| Compound | Space group | Case | Theory | Result |
|---|---|---|---|---|
| BiGaO3 | Cmc21 | - | r2SCAN, without spin-orbit coupling, over all directions | conduction-band effective mass 1.02 mₑ |
| CsAgBr2 | Cmcm, #63 | Vac_Br^{0} defect | r2SCAN+rVV10 | M_tot(with vacancy) − M_tot(pristine) 1 μ_B |
| YCu4Au | F-43m, #216 | - | r2SCAN | heat of formation -0.34 eV per atom |
| Li2MgO2 | Pmma, #51 | - | HSE06 | heat of formation -2.17 eV per atom |